First-principles data

crystal & space group & theory & net magnetization [Bohr magnetons per atom] \\
\hline
LaNi4In6 & I-42m & DFT-r2SCAN & 0.00 \\